{"compound": "clean NiSi(010) (Pnma setting, b the shortest axis)", "system": "surface Ni atom (bonded to H and 4 Si, and to Si of the adsorbate; 0.1 Å above the adsorbate-free surface's top heavy atom) beside reacted trisilylamine (split into H7NSi3 (on Ni and Si), H (on Si) and H (on Ni)), adsorption density 0.89 nm⁻²", "method": "PBEsol ΔSCF on r2SCAN+rVV10 geometries", "remark": "its lab check passed, but had no case like this; the thin slab distorts; the surface is metastable, as it has a lower form; its calibration, in a metal, may not carry over; other products may be lower", "Ni 2p3/2 binding energy (referenced to the Fermi level, calibrated to one measured line) [eV]": 853.20}
{"compound": "pristine NiAl(110)", "system": "surface Ni atom (bonded to H, 6 Al and 3 Ni, and to As of the adsorbate; level with the adsorbate-free surface's top heavy atom; one of 2 alike) beside reacted AsH3 (split into AsH (on Al and Ni) and 2 × H (on Ni)), adsorption density 1.08 nm⁻²", "method": "PBEsol ΔSCF on r2SCAN+rVV10 geometries", "remark": "its lab check passed, but had no case like this; other products may be lower", "Ni 2p3/2 binding energy (referenced to the Fermi level, calibrated to one measured line) [eV]": 852.88, "Ni 2p3/2 core-level shift with respect to the substrate line [eV]": 0.01}